With r²SCAN+rVV10, we obtain for the reaction O-H* + O-La(OH)2* → (O)2La(OH)* + H2O (condensation; following O-H* + LaCp3 → O-La(C5H5)2* + CpH and then O-La(C5H5)2* + H2O → O-La(C5H5)(OH)* + CpH and then O-La(C5H5)(OH)* + H2O → O-La(OH)2* + CpH; the grafted La is bonded to two O and three OH of the surface) on amorphous SiO2 with 4.1 OH per nm² (1.45 nm² cell) (remark: not checked against measurements; one patch of a glass that a learned potential made; other bonds change too) a desorption energy of the gaseous product of 0.94 eV.